Simulation summary

## Cr₃TiN (space group R3̄m)
LDA results
magnetic moment per atom: 0.00 μB per atom

## MnFeNi₂ (space group Pmmm), (001) in-plane biaxial strain of -1%
PBEsol results
magnetic moment per atom: 0.00 μB per atom

## rutile MoO2 (space group P42/mnm)
LDA results
magnetic moment per atom: 0.41 μB per atom

## Sr2GeMnO6 (space group P-3m1), at 4.5 GPa
PBE results
remark: not the ground state
magnetic moment per atom: 0.30 μB per atom

## MnCoNi₂ (space group Pmmm), uniaxial strain ε = -4.5% along [001]
r²SCAN results
magnetic moment per atom: 0.00 μB per atom

## La₂ScTiO₆ (space group P4/mmm)
PBE results
magnetic moment per atom: 0.04 μB per atom

## CrTiMoN₃ (space group P3m1)
LDA results
magnetic moment per atom: 0.35 μB per atom

## NbMnPb2Si2 (space group C2/m)
revPBE results
magnetic moment per atom: 0.55 μB per atom

## infinite-layer CaCoO₂ (space group P4/mmm), uniaxial strain ε = +1.6% along [100]
LDA results
magnetic moment per atom: 0.48 μB per atom

## ferrite (elemental iron)
WC results
magnetic moment per atom: 2.17 μB per atom
experimental value: saturation moment per atom 2.22 μB (bulk)

## NdAuPb (space group P6₃/mmc)
WC results
magnetic moment per atom: 1.23 μB per atom

## MnFe₂Pd₄Ni₅ (space group Pmm2), (100) in-plane biaxial strain of -1.2%
r²SCAN results
magnetic moment per atom: 1.24 μB per atom